Computed values

| Crystal | System | Theory | Remark | Binding energy Eb of the iridium 4f7/2 level with respect to the Fermi energy after calibration to one experimental line [eV] | ΔBE(Ir 4f7/2) vs. the substrate peak [eV] | Ir 4f7/2 initial-state shift vs. the substrate line [eV] | Core-hole screening contribution to the Ir 4f7/2 BE shift relative to the substrate signal [eV] |
|---|---|---|---|---|---|---|---|
| bare Ir(111) | surface Ir atom (bonded to H and 9 Ir, and to Si of the adsorbate; 0.2 Å above the adsorbate-free surface's top heavy atom) beside reacted SiHCl3 (split into Cl2Si (on Ir), H (on Ir) and Cl (on Ir)), coverage 0.98 per nm² | r²SCAN ΔSCF on r²SCAN+rVV10 geometries | its lab check passed, but had no case like this; other products may be lower | 60.80 | -0.01 | -0.31 | 0.30 |